Within B2GP-PLYP-D3(BJ)//ωB97X-D3(BJ), the gas-phase ion-pair formation e⁻ + SiPhCl2 → SiPhCl⁺ + Cl⁻ + e⁻ (remark: not checked against measurements) is found to have a thermochemical threshold E_th(0 K) of 7.82 eV.